Calculated properties

With PET-OMat-S (machine-learned potential), we obtain for Al2Co3InIr3Sc3 (Imm2, no. 44) a transverse speed of sound in a polycrystal of 2.780 km/s and an elastic Debye temperature of 375.1 K.
Calculations on zircon-type O4VY with GGA-PBEsol yield a mean electronic relative permittivity of 4.302, a long-wavelength refractive index (mean over directions) of 2.074 and a birefringence (extraordinary less ordinary index) of 0.209. Experiment gives O4VY (I41/amd) a refractive index of 1.97 (at 800 nm) and a size of the birefringence of 0.23 (tetragonal, single crystal, at 589 nm).
Calculations on RuNiAgAl2 intermetallic (I4mm, no. 107) (+2.25% biaxial (001) strain at constant perpendicular cell length) with r²SCAN yield an energy relative to the unstrained cell of 15.54 meV/atom and a mean in-plane stress, positive in tension of 7.754 GPa.
With LAK, we obtain for AlB2-type B2Mg (P6/mmm, no. 191) a density of states within about 0.2 eV of the Fermi level of 0.214 states/eV per atom and a mean Fermi velocity of 8.876 10⁵ m/s.
Calculations on lead oxide (Pb3O4) (Pbam, no. 55) (-1.5% biaxial strain parallel to (100)) with r²SCAN yield an energy relative to the unstrained cell of 3.923 meV/atom and a mean in-plane stress, positive in tension of -2.542 GPa.
With HSE, we obtain for BrCl4IRb2Se (I4mm, no. 107) (+1.2% biaxial strain parallel to (110)) a calculated band gap of 2.43 eV.
With r²SCAN, we obtain for CdMgSe3TeZn2 (Cm, no. 8) (+2.25% shear deformation between [010] and [001]) an energy relative to the unstrained cell of 0.937 meV/atom and a shear stress of 0.502 GPa.
Calculations on PtAg3 (Pm-3m) (+2% uniaxial strain along [001]) with MACE-MPA-0 (machine-learned potential) yield a lowest optical phonon at the zone centre (negative if imaginary) of 94.51 cm⁻¹.
Calculations on Ti4Bi2Sb5As (Amm2) (-1.2% biaxial strain in the (010) plane) with MS0 yield a density of states within about 0.4 eV of the Fermi level of 0.417 states/eV per atom.
Calculations on BeSb2Si (I-42d, no. 122) with r²SCAN yield a hole mass (harmonic mean over directions) of 0.170 m_e, a shear modulus (Hill average) of 44.58 GPa, a Young's modulus (Hill average) of 108.0 GPa, an elastic constant C11 of 106.5 GPa and an elastic constant C12 of 40.98 GPa.
Calculations on 2H-Se2W (+5.4% shear deformation between [11-20] and [0001]) with MACE-MPA-0+D3(BJ) (machine-learned potential) yield an energy relative to the unstrained cell of 3.098 meV/atom and a shear stress of 0.797 GPa.
Calculations on Ni2Al intermetallic (Fd-3m, no. 227) (using the Ni2In cell parameters) with optB88-vdW yield a density of states within about 0.2 eV of the Fermi level of 1.356 states/eV per atom and a largest spin moment on one atom of 0.000 μB.
With GGA-PBEsol, we obtain for BLiSe2 (I-42d, no. 122) a lowest optical phonon at the zone centre (negative if imaginary) of 85.08 cm⁻¹, a mean electronic relative permittivity of 6.404, a long-wavelength refractive index (mean over directions) of 2.530 and a birefringence (extraordinary less ordinary index) of 0.008.
With rigid-ion Morse (force field), we obtain for ordered Ge0.5Si0.5O2 (Cmmm, no. 65) (+2% biaxial (001) strain at constant perpendicular cell length) an energy relative to the unstrained cell of 12.64 meV/atom and a mean in-plane stress, positive in tension of 10.64 GPa.
With PBEsol+SOC, we obtain for cadmium lead selenide (CdPbSe2) (P4/mmm, no. 123) a volume of 25.3 Å³ per atom.
Calculations on barium platinum arsenide (BaPt2As2) (I4/mmm, no. 139) with HSE (remark: doubtful: it includes the strain energy of another functional's geometry) yield an energy of formation of -0.86 eV per atom.